Formula; Case; Theory; Remark; Core-level Ta 4f7/2 binding energy (from the Fermi level, calibrated to one measured line) [eV]; Core-level Ta 4f7/2 binding-energy shift (relative to the substrate's own line) [eV]
clean Ta(110); "surface Ta atom (bonded to 10 Ta, and to 2 C and W of the adsorbate; level with the adsorbate-free surface's top heavy atom) beside reacted W(CO)6 (split into C5O5W (on Ta) and CO (on Ta)), coverage 0.81 × 10¹⁴ cm⁻²"; PBEsol ΔSCF on r²SCAN+rVV10 geometries; "its lab check passed, but had no case like this; other products may be lower"; 21.99; 0.42